Calculated properties

crystal; space group; system; theory; remark; result; expt.
TiSi2O6; C222; on the lattice of SnSi2O6; r2SCAN; -; calculated VBM–CBM gap 4.48 eV; -
rhombohedral Hf3Si3N8; R3; -; GLLB-SC; -; harmonic average of the effective mass of holes over crystal directions 1.837 m0; -
Mo; -; -; revPBE; -; bulk modulus B 263 GPa; bulk modulus = 272.5 GPa (298 K, isothermal)
rhombohedral InGaPAs; R3m; +1% (0001) biaxial strain; PBE; -; atomic volume 25.6 Å³/atom; -
rhombohedral BaSnO3; R-3c; -; rigid-ion Morse (force field); -; total-energy difference E − E_Imma 0.00 meV/atom; -
tetragonal Na2Ca2V3O10; I4/mmm; -; PBE+U; -; atomic volume 11.6 Å³/atom; -
tetragonal WO3; P4/nmm; -1% (001) biaxial strain; PBEsol; -; average in-plane normal stress (+ tensile, − compressive) -4.686 GPa; -
K2IBr; P4/mmm; -; PBE; -; "elastic stiffness coefficient c33 35.22 GPa; elastic stiffness coefficient c44 1.80 GPa"; -
chalcopyrite CdSiAs2; -; -; PBEsol; doubtful; n∞ (orientational average) 3.766; -
h-MgO; -; -; WC; -; calculated VBM–CBM gap 3.17 eV; MgO (Fm-3m): band gap = 7.77 eV
trigonal Li2NiV3O8; P31c; -; PBE+U; -; "a-axis length 5.876 Å; c lattice constant 9.712 Å"; -
CuInP2Se6; -; two-dimensional (2D) nanosheet, -2% uniaxial strain along the shortest lattice vector; r2SCAN; doubtful: the cell may not be fully relaxed; valence band maximum below the vacuum level 5.07 eV; -
tetragonal TaCu; P4/mmm; -; r2SCAN; -; mean density of states in a window of roughly ±0.2 eV centred on EF 0.818 states/eV per atom; -
Li4VCO6; C2; -; PBEsol; -; magnetization M 0.08 μB per atom; -
hexagonal Re3P2S3; P-62m; -; PET-OMAD-S (machine-learned potential); -; softest optical mode frequency at q = 0 (negative if unstable) 74.22 cm⁻¹; -
VNbO4; Imm2; -; PBEsol; -; calculated VBM–CBM gap 0.00 eV; -